DFT results

Q: What does PBEsol ΔSCF on r2SCAN+rVV10 geometries give for a surface Hf atom (bonded to 6 O, and to O of the adsorbate; 3.1 Å below the adsorbate-free surface's top heavy atom) beside reacted BuPO3H2 (split into C4H10O3P (on Hf) and H (on O)) on OH-terminated amorphous HfO2 (6.7 OH nm⁻²) (surface coverage 0.42 nm⁻²) (remark: its lab check passed, but had no case like this; one small patch, and a learned potential made the glass; its calibration, in a metal, may not carry over; other products may be lower; less sure for a transition metal in a compound)?
A: The Hf 4f7/2 binding energy (referenced to the vacuum level of the adsorbate-free surface, calibrated to one measured line) is 20.65 eV.